First-principles data

a-InGaZnO4 (cooling rate 3 K/ps), O atom (neighbours Ga at 1.84 Å (which has 4 O), In at 2.16 Å (4 O), In at 2.19 Å (6 O), In at 2.44 Å (6 O); 2.66 Å from the defect) at an O vacancy (charge +2; the missing O was bonded to 2 In, 1 Ga and 1 Zn; nearest metals Zn at 2.3 Å, Ga at 2.3 Å, In at 2.4 Å, In at 2.4 Å and Zn at 3.7 Å), 1 eV smearing, energy calibration from the experimental ZnO peak position; LAK with a full core hole on r²SCAN geometries (remark: not checked against measurements; a learned potential made the glass); X-ray absorption cross-section σ at O K-edge peak 1 of 3 1.05 Mb; O K-edge XAS intensity at the top of peak 2 of 3 (as a cross section) 0.78 Mb; O K-edge XANES intensity at the top of peak 3 of 3 (as a cross section) 0.42 Mb
amorphous In-Ga-Zn oxide (In:Ga:Zn = 1:3:6), O atom (neighbours Ga at 1.92 Å (which has 5 O), Zn at 1.97 Å (5 O), Zn at 1.98 Å (4 O), Zn at 2.08 Å (4 O)), defect-free, quenched sample 5, 1 eV broadening, energy scale calibrated to ZnO's measured peak; r²SCAN with half a core hole (remark: not checked against measurements; a learned potential made the glass); X-ray absorption cross-section σ at O K-edge peak 1 of 3 1.05 Mb; O K-edge XAS intensity at the top of peak 2 of 3 (as a cross section) 1.10 Mb; O K-edge XANES intensity at the top of peak 3 of 3 (as a cross section) 0.98 Mb
indium zinc oxide (amorphous, 1 In per 5 Zn), O atom (neighbours Zn at 1.96 Å (which has 4 O), Zn at 2.08 Å (4 O), Zn at 2.08 Å (4 O), In at 2.09 Å (5 O)), defect-free, quenched sample 6, rearranged to a lower-energy structure, broadened by 1 eV, energy axis aligned to the experimental ZnO peak; r²SCAN with a full core hole (remark: not checked against measurements; a learned potential made the glass); X-ray absorption cross-section σ at O K-edge peak 1 of 3 0.78 Mb; O K-edge XAS intensity at the top of peak 2 of 3 (as a cross section) 0.69 Mb; O K-edge XANES intensity at the top of peak 3 of 3 (as a cross section) 1.02 Mb
gallium zinc oxide (amorphous, 2 Ga per 1 Zn), O atom (neighbours Ga at 1.88 Å (which has 4 O), Ga at 1.90 Å (4 O), Ga at 1.92 Å (5 O)), quenched, defect-free, sample ID 6, 1 eV broadening applied, energy calibrant: measured ZnO peak; r²SCAN with half a core hole (remark: not checked against measurements; a learned potential made the glass); X-ray absorption cross-section σ at O K-edge peak 1 of 2 1.27 Mb; O K-edge XAS intensity at the top of peak 2 of 2 (as a cross section) 0.99 Mb
amorphous Ga-Zn oxide (Ga:Zn = 1:1), O atom (neighbours Ga at 1.81 Å (which has 4 O), Zn at 1.88 Å (4 O), Zn at 1.96 Å (4 O)), defect-free, quenched sample 5, 1 eV broadening, energy scale calibrated to ZnO's measured peak; r²SCAN with a full core hole (remark: not checked against measurements; a learned potential made the glass); σ_abs at the only O K-edge peak 1.16 Mb
indium zinc oxide (amorphous, 2 In per 1 Zn), O atom (neighbours In at 2.21 Å (which has 5 O), In at 2.29 Å (5 O), In at 2.31 Å (5 O), In at 2.39 Å (5 O); 1.84 Å from the defect) at an O vacancy (charge +2; the missing O was bonded to 4 In and 1 Zn; nearest metals In at 2.3 Å, In at 2.3 Å, Zn at 2.4 Å, In at 2.4 Å and In at 2.5 Å), 1 eV smearing, energy calibration from the experimental ZnO peak position; LAK with a full core hole on r²SCAN geometries (remark: not checked against measurements; a learned potential made the glass); X-ray absorption cross-section σ at O K-edge peak 1 of 3 1.07 Mb; O K-edge XAS intensity at the top of peak 2 of 3 (as a cross section) 0.73 Mb; O K-edge XANES intensity at the top of peak 3 of 3 (as a cross section) 0.37 Mb
In-Ga-Zn oxide (amorphous, 3:1:2 metal atomic ratio), mean spectrum of 56 random O atoms, without defects, with a broadening of 1 eV, energy calibration based on the measured peak position of ZnO; r²SCAN with a full core hole (remark: not checked against measurements; a learned potential made the glass); σ_abs at the only O K-edge peak 0.90 Mb
indium gallium oxide (amorphous, 3 In per 1 Ga), O atom (neighbours Ga at 1.87 Å (which has 4 O), In at 2.19 Å (6 O), In at 2.33 Å (6 O), In at 2.46 Å (7 O)), quenched, defect-free, sample ID 7, 1 eV broadening applied, energy calibrant: measured ZnO peak; LAK with a full core hole on r²SCAN geometries (remark: not checked against measurements; a learned potential made the glass); X-ray absorption cross-section σ at O K-edge peak 1 of 2 1.24 Mb; O K-edge XAS intensity at the top of peak 2 of 2 (as a cross section) 1.01 Mb
In-Ga-Zn oxide (amorphous, 1:4:1 metal atomic ratio), O atom (of a hydroxyl; neighbours Zn at 1.90 Å (which has 4 O), Zn at 1.95 Å (4 O), Ga at 2.26 Å (5 O); H at 1.005 Å; 1.01 Å from the defect) at interstitial H (charge +1; as a hydroxyl; nearest metals Ga at 2.3 Å, Zn at 2.4 Å, Zn at 2.4 Å, Ga at 2.7 Å and Ga at 3.0 Å), 1 eV smearing, energy calibration from the experimental ZnO peak position; r²SCAN with a full core hole (remark: not checked against measurements; a learned potential made the glass); X-ray absorption cross-section σ at O K-edge peak 1 of 4 0.93 Mb; O K-edge XAS intensity at the top of peak 2 of 4 (as a cross section) 1.18 Mb; O K-edge XANES intensity at the top of peak 3 of 4 (as a cross section) 1.34 Mb; absolute height of the 4th of 4 oxygen K-edge XAS peaks 0.48 Mb
In-Ga-Zn oxide (amorphous, 5:1:6 metal atomic ratio), O atom (of a hydroxyl; neighbours Zn at 2.05 Å (which has 4 O), In at 2.18 Å (6 O), In at 2.22 Å (5 O); H at 1.020 Å; 1.02 Å from the defect) at interstitial H (charge +1; as a hydroxyl; nearest metals Zn at 2.2 Å, In at 2.5 Å, Zn at 2.5 Å, In at 2.5 Å and In at 2.6 Å), 1 eV smearing, energy calibration from the experimental ZnO peak position; LAK with a full core hole on r²SCAN geometries (remark: not checked against measurements; a learned potential made the glass); X-ray absorption cross-section σ at O K-edge peak 1 of 2 0.54 Mb; O K-edge XAS intensity at the top of peak 2 of 2 (as a cross section) 1.57 Mb
gallium zinc oxide (amorphous, 1 Ga per 5 Zn), O atom (neighbours Zn at 1.95 Å (which has 3 O), Zn at 1.97 Å (4 O), Zn at 2.02 Å (4 O), Zn at 2.02 Å (4 O); 2.99 Å from the defect) at an O vacancy (charge 0; the missing O was bonded to 2 Ga and 1 Zn; nearest metals Ga at 1.5 Å, Ga at 1.5 Å, Zn at 2.1 Å, Zn at 3.0 Å and Zn at 3.4 Å), 1 eV smearing, energy calibration from the experimental ZnO peak position; r²SCAN with a full core hole (remark: not checked against measurements; a learned potential made the glass); X-ray absorption cross-section σ at O K-edge peak 1 of 3 0.97 Mb; O K-edge XAS intensity at the top of peak 2 of 3 (as a cross section) 0.86 Mb; O K-edge XANES intensity at the top of peak 3 of 3 (as a cross section) 0.50 Mb
In-Ga-Zn oxide (amorphous, 2:1:3 metal atomic ratio), O atom (neighbours Ga at 1.79 Å (which has 4 O), In at 2.13 Å (5 O), In at 2.17 Å (4 O); 2.68 Å from the defect) at an O vacancy (charge 0; the missing O was bonded to 1 In, 2 Ga and 1 Zn; nearest metals Ga at 1.5 Å, In at 1.9 Å, Zn at 2.0 Å, Ga at 2.4 Å and In at 3.2 Å), 1 eV smearing, energy calibration from the experimental ZnO peak position; r²SCAN with half a core hole (remark: not checked against measurements; a learned potential made the glass); X-ray absorption cross-section σ at O K-edge peak 1 of 4 0.91 Mb; O K-edge XAS intensity at the top of peak 2 of 4 (as a cross section) 0.78 Mb; O K-edge XANES intensity at the top of peak 3 of 4 (as a cross section) 1.04 Mb; absolute height of the 4th of 4 oxygen K-edge XAS peaks 0.65 Mb
amorphous In-Zn oxide (In:Zn = 5:1), O atom (of a hydroxyl; neighbours Zn at 2.02 Å (which has 4 O), In at 2.18 Å (6 O), In at 2.37 Å (6 O); H at 0.992 Å; 0.99 Å from the defect) at interstitial H (charge +1; as a hydroxyl; nearest metals Zn at 2.4 Å, In at 2.6 Å, In at 2.7 Å, In at 3.0 Å and In at 3.1 Å), 1 eV broadening, energy scale calibrated to ZnO's measured peak; r²SCAN with a full core hole (remark: not checked against measurements; a learned potential made the glass); X-ray absorption cross-section σ at O K-edge peak 1 of 2 0.85 Mb; O K-edge XAS intensity at the top of peak 2 of 2 (as a cross section) 1.35 Mb
indium gallium oxide (amorphous, 1 In per 2 Ga), O atom (neighbours Ga at 1.82 Å (which has 4 O), Ga at 1.85 Å (4 O), In at 2.16 Å (6 O); 3.89 Å from the defect) at an O vacancy (charge +2; the missing O was bonded to 1 In and 2 Ga; nearest metals Ga at 2.1 Å, Ga at 2.2 Å, In at 2.9 Å, In at 3.3 Å and Ga at 3.4 Å), 1 eV smearing, energy calibration from the experimental ZnO peak position; LAK with a full core hole on r²SCAN geometries (remark: not checked against measurements; a learned potential made the glass); X-ray absorption cross-section σ at O K-edge peak 1 of 4 1.23 Mb; O K-edge XAS intensity at the top of peak 2 of 4 (as a cross section) 0.83 Mb; O K-edge XANES intensity at the top of peak 3 of 4 (as a cross section) 0.76 Mb; absolute height of the 4th of 4 oxygen K-edge XAS peaks 0.77 Mb
indium gallium oxide (amorphous, 2 In per 1 Ga), O atom (neighbours In at 2.09 Å (which has 6 O), In at 2.17 Å (6 O), In at 2.22 Å (6 O)), quenched, defect-free, sample ID 8, 1 eV broadening applied, energy calibrant: measured ZnO peak; LAK with a full core hole on r²SCAN geometries (remark: not checked against measurements; a learned potential made the glass); X-ray absorption cross-section σ at O K-edge peak 1 of 3 0.94 Mb; O K-edge XAS intensity at the top of peak 2 of 3 (as a cross section) 0.72 Mb; O K-edge XANES intensity at the top of peak 3 of 3 (as a cross section) 0.39 Mb
amorphous Ga2O3, O atom (neighbours Ga at 1.85 Å (which has 4 O), Ga at 1.89 Å (5 O), Ga at 1.92 Å (5 O)), quenched, defect-free, sample ID 6, 1 eV broadening applied, energy calibrant: measured ZnO peak; r²SCAN with a full core hole (remark: not checked against measurements; a learned potential made the glass); X-ray absorption cross-section σ at O K-edge peak 1 of 4 1.02 Mb; O K-edge XAS intensity at the top of peak 2 of 4 (as a cross section) 0.79 Mb; O K-edge XANES intensity at the top of peak 3 of 4 (as a cross section) 0.96 Mb; absolute height of the 4th of 4 oxygen K-edge XAS peaks 0.42 Mb
In-Ga-Zn oxide (amorphous, 1:3:2 metal atomic ratio), O atom (neighbours Ga at 1.83 Å (which has 4 O), Ga at 1.90 Å (4 O), In at 2.26 Å (6 O)), quenched, defect-free, sample ID 7, 1 eV broadening applied, energy calibrant: measured ZnO peak; LAK with a full core hole on r²SCAN geometries (remark: not checked against measurements; a learned potential made the glass); X-ray absorption cross-section σ at O K-edge peak 1 of 2 1.20 Mb; O K-edge XAS intensity at the top of peak 2 of 2 (as a cross section) 0.61 Mb
In-Ga-Zn oxide (amorphous, 3:1:1 metal atomic ratio), O atom (neighbours Zn at 1.84 Å (which has 4 O), Zn at 1.89 Å (4 O), In at 2.09 Å (6 O)), quenched, defect-free, sample ID 5, 1 eV broadening applied, energy calibrant: measured ZnO peak; r²SCAN with half a core hole (remark: not checked against measurements; a learned potential made the glass); X-ray absorption cross-section σ at O K-edge peak 1 of 3 1.07 Mb; O K-edge XAS intensity at the top of peak 2 of 3 (as a cross section) 1.10 Mb; O K-edge XANES intensity at the top of peak 3 of 3 (as a cross section) 0.64 Mb
amorphous In-Ga-Zn oxide (In:Ga:Zn = 2:1:2), O atom (of a hydroxyl; neighbours Zn at 2.03 Å (which has 4 O), In at 2.15 Å (6 O), In at 2.29 Å (6 O); H at 1.011 Å; 1.01 Å from the defect) at interstitial H (charge +1; as a hydroxyl; nearest metals In at 2.6 Å, Zn at 2.7 Å, In at 2.7 Å, Ga at 2.7 Å and In at 3.0 Å), 1 eV broadening, energy scale calibrated to ZnO's measured peak; r²SCAN with a full core hole (remark: not checked against measurements; a learned potential made the glass); X-ray absorption cross-section σ at O K-edge peak 1 of 2 0.90 Mb; O K-edge XAS intensity at the top of peak 2 of 2 (as a cross section) 1.71 Mb
In-Ga-Zn oxide (amorphous, 4:1:1 metal atomic ratio), O atom (neighbours Zn at 1.99 Å (which has 4 O), In at 2.14 Å (5 O), In at 2.23 Å (6 O), In at 2.34 Å (6 O)), quenched, defect-free, sample ID 6, 1 eV broadening applied, energy calibrant: measured ZnO peak; LAK with a full core hole on r²SCAN geometries (remark: not checked against measurements; a learned potential made the glass); X-ray absorption cross-section σ at O K-edge peak 1 of 4 0.89 Mb; O K-edge XAS intensity at the top of peak 2 of 4 (as a cross section) 0.89 Mb; O K-edge XANES intensity at the top of peak 3 of 4 (as a cross section) 0.60 Mb; absolute height of the 4th of 4 oxygen K-edge XAS peaks 0.34 Mb
In-Ga-Zn oxide (amorphous, 2:3:1 metal atomic ratio), O atom (neighbours Ga at 1.84 Å (which has 5 O), Ga at 1.85 Å (4 O), In at 2.07 Å (6 O)), quenched, defect-free, sample ID 6, 1 eV broadening applied, energy calibrant: measured ZnO peak; LAK with a full core hole on r²SCAN geometries (remark: not checked against measurements; a learned potential made the glass); X-ray absorption cross-section σ at O K-edge peak 1 of 4 0.82 Mb; O K-edge XAS intensity at the top of peak 2 of 4 (as a cross section) 0.85 Mb; O K-edge XANES intensity at the top of peak 3 of 4 (as a cross section) 0.94 Mb; absolute height of the 4th of 4 oxygen K-edge XAS peaks 0.62 Mb
In-Ga-Zn oxide (amorphous, 2:1:1 metal atomic ratio), O atom (neighbours Ga at 1.87 Å (which has 4 O), Zn at 1.96 Å (4 O), In at 2.21 Å (6 O), In at 2.59 Å (6 O)), quenched, defect-free, sample ID 7, 1 eV broadening applied, energy calibrant: measured ZnO peak; r²SCAN with a full core hole (remark: not checked against measurements; a learned potential made the glass); X-ray absorption cross-section σ at O K-edge peak 1 of 4 1.03 Mb; O K-edge XAS intensity at the top of peak 2 of 4 (as a cross section) 0.84 Mb; O K-edge XANES intensity at the top of peak 3 of 4 (as a cross section) 0.86 Mb; absolute height of the 4th of 4 oxygen K-edge XAS peaks 0.36 Mb
amorphous In-Ga-Zn oxide (In:Ga:Zn = 1:1:4), O atom (neighbours Ga at 1.81 Å (which has 4 O), Zn at 1.86 Å (4 O), Zn at 1.93 Å (4 O)), defect-free, quenched sample 6, 1 eV broadening, energy scale calibrated to ZnO's measured peak; r²SCAN with a full core hole (remark: not checked against measurements; a learned potential made the glass); X-ray absorption cross-section σ at O K-edge peak 1 of 4 0.94 Mb; O K-edge XAS intensity at the top of peak 2 of 4 (as a cross section) 0.97 Mb; O K-edge XANES intensity at the top of peak 3 of 4 (as a cross section) 0.49 Mb; absolute height of the 4th of 4 oxygen K-edge XAS peaks 0.50 Mb
In-Ga-Zn oxide (amorphous, 1:1:2 metal atomic ratio), O atom (neighbours Zn at 1.95 Å (which has 4 O), Zn at 1.99 Å (5 O), Zn at 2.06 Å (5 O), In at 2.16 Å (6 O)), quenched, defect-free, sample ID 6, 1 eV broadening applied, energy calibrant: measured ZnO peak; LAK with a full core hole on r²SCAN geometries (remark: not checked against measurements; a learned potential made the glass); X-ray absorption cross-section σ at O K-edge peak 1 of 4 1.12 Mb; O K-edge XAS intensity at the top of peak 2 of 4 (as a cross section) 0.58 Mb; O K-edge XANES intensity at the top of peak 3 of 4 (as a cross section) 0.68 Mb; absolute height of the 4th of 4 oxygen K-edge XAS peaks 0.73 Mb